Computed values

* free-standing (100) slab of polar orthorhombic (Pca21) HfO2 with 3 cation layers, polar axis c, bare: r2SCAN+rVV10 (remark: not checked against measurements; it may have no barrier to the lower form; only metastable; the k-mesh can miss a band edge) electron affinity E_vac − E_C (bulk E_C, avg. of both faces) 2.60 eV
* isolated slab with 8 metal-atom layers built from bulk P21/c Hf0.5Zr0.5O2 in the (011) orientation, Hf and Zr in alternate planes, with 3 × (O replaced by NH) on each face per 38 Å² cell: one-shot HSE06 on r2SCAN+rVV10 orbitals and geometries (remark: not checked against measurements; sensitive to the arrangement of H; the k-mesh can miss a band edge) electron affinity χ referenced to the bulk CBM on the side with the higher vacuum level 0.93 eV, electron affinity χ of the lower-E_vac face, referenced to the bulk conduction band minimum 0.90 eV
* free-standing (001) slab of polar orthorhombic (Pca21) ZrO2 with 4 cation layers, polar axis c, with 2 H2O taken up on each face and 1 × (H⁺ taken off on the positive face and H⁺ added on the negative face) per 27 Å² cell: one-shot HSE06 on r2SCAN+rVV10 orbitals and geometries (remark: not checked against measurements; sensitive to the arrangement of H; the k-mesh can miss a band edge) bulk-based EA of the positively polarized surface 1.24 eV, EA (bulk band edge, negative polar face) 0.84 eV